Simulation summary

Task: estimate the mTASK result for a nanosheet of triclinic Br2 Cl1 In1 in P1 (1-layer).
Answer: ionisation energy 8.07 eV

Q: What does LAK give for the (010) surface of MgBe2S3 in Cc (10.9 Å film)?
A: The ionisation energy is 6.53 eV.

Q: What does r2SCAN+rVV10 give for the (100) facet of orthorhombic perovskite NaCoF3 (8.4 Å thick film) (remark: not the ground state)?
A: The ionisation energy is 5.37 eV.

Q: What does r2SCAN+D3(BJ)-ATM give for the (11-20) facet of rhombohedral As1 Ga2 In2 N3 in R3m (3.5 Å thick film)?
A: The ionisation energy is 5.65 eV.

Q: What does HISS give for the (001) facet of orthorhombic Ca2 N3 P1 in Cmce (11.2 Å thick film)?
A: The ionisation energy is 5.11 eV.

Q: What does TM give for a (11-20) film of Sr2BiI (about 10 Å thick (on the ordered crystal's own axes))?
A: The ionisation energy is 3.65 eV.

Q: What does mBEEF give for the (010) surface of Ga2AlNAs2 in Cm (3.7 Å film)?
A: The ionisation energy is 5.95 eV.

Q: What does HSE03 give for the (001) surface of Ga2Al3N5 in I4/mmm (10.3 Å film)?
A: The ionisation energy is 5.43 eV.

Q: What does rVV10 give for a nanosheet of trigonal Cd2 H2 O3 in P-3m1 (thickness of 2 layers)?
A: The ionisation energy is 4.08 eV.

Q: What does HISS+SOC give for the (010) facet of monoclinic Cd1 Cu2 Ge1 S3 Te1 in Cm (15.8 Å thick film)?
A: The ionisation energy is 6.45 eV.

Task: estimate the r2SCAN+rVV10 result for the (11-20) facet of rhombohedral lithium chromium selenide LiCrSe2 in R-3m (11.0 Å thick film).
Answer: ionisation energy 5.08 eV

Task: estimate the r2SCAN+D3(BJ) result for a nanosheet of monoclinic ordered MoS1.2Se0.8 in Cm (1-layer).
Answer: ionisation energy 5.88 eV

Task: estimate the LDA result for the (100) facet of tetragonal ordered In0.8Ga0.2As in I-4 (19.0 Å thick film).
Answer: ionisation energy 4.66 eV

Q: What does r²SCAN give for neutral antisite Sn on the Ge sublattice (SnGe) in a sheet of F8 Ge2 Sn1 (33 atoms/cell) (remark: doubtful)?
A: The ionisation energy is 7.16 eV.

Task: estimate the MGGAC result for the (100) facet of tetragonal ordered In0.2Al0.8Sb in I-4m2 (4.4 Å thick film).
Answer: ionisation energy 5.56 eV

Q: What does revTPSS give for the (100) facet of orthorhombic yttrium niobium iridium antimonide YNbIr2Sb2 in Pmn2_1 (8.9 Å thick film)?
A: The ionisation energy is 3.95 eV.

Task: estimate the HSE06 result for the (100) surface of AcHO2 in P21 (17.0 Å film).
Answer: ionisation energy 5.30 eV

Task: estimate the vdW-DF2 result for a (001) film of RbAgS3 (about 10 Å thick (on the ordered crystal's own axes), with O for the outermost S).
Answer: ionisation energy 4.54 eV

Task: estimate the r2SCAN+D3(BJ) result for a nanosheet of trigonal hafnium tin selenide HfSn2Se6 in P-31m (thickness of 2 layers).
Answer: ionisation energy 6.41 eV

Q: What does r²SCAN give for the (010) surface of Cu2GeSe3 in Cmc21 (10.1 Å film)?
A: The ionisation energy is 4.99 eV.

Task: estimate the HSEsol result for Rh replacing Co (RhCo) in a sheet of gold cobalt fluoride AuCoF6 (substitution level 1/4).
Answer: ionisation energy 8.63 eV

Task: estimate the rVV10 result for a nanosheet of rhombohedral Bi2 S2 Te1 in R-3m (thickness of 2 layers).
Answer: ionisation energy 6.20 eV

Q: What does GGA-PBEsol give for the (10-11) surface of ilmenite-type ZnGeO3 in R-3 (12.4 Å film)?
A: The ionisation energy is 7.13 eV.

Task: estimate the HSE06+D3 result for a nanosheet of monoclinic hafnium tin platinum selenide HfSnPtSe6 in Cm (thickness of 2 layers).
Answer: ionisation energy 6.15 eV

Task: estimate the r2SCAN+D3(BJ) result for the (110) facet of monoclinic mercury zinc sulfide HgZn2S3 in P2_1 (7.6 Å thick film).
Answer: ionisation energy 6.25 eV

Q: What does HISS give for a sheet of WTe2 in P-6m2 (3 layers) (remark: doubtful)?
A: The ionisation energy is 5.05 eV.

Q: What does GGA-PBEsol give for the (010) facet of monoclinic indium gallium telluride InGaTe3 in P2_1/c (8.1 Å thick film)?
A: The ionisation energy is 5.23 eV.

Task: estimate the r²SCAN result for the (11-20) facet of trigonal strontium magnesium phosphide SrMg5P4 in P-3m1 (4.2 Å thick film).
Answer: ionisation energy 4.48 eV

Q: What does r2SCAN+D3(BJ) give for the (010) surface of Mg5SSe4 in Immm (8.1 Å film)?
A: The ionisation energy is 5.47 eV.

Q: What does GGA-PBEsol give for a nanosheet of tin arsenide?
A: The ionisation energy is 5.41 eV.

Task: estimate the r2SCAN+D3(BJ) result for a sheet of Sb4STe5 in Cm (3 layers) (remark: doubtful).
Answer: ionisation energy 4.38 eV

Task: estimate the OFR2 result for a nanosheet of orthorhombic Mo1 Se1 Te1 in Pnnm (thickness of 3 layers).
Answer: ionisation energy 4.91 eV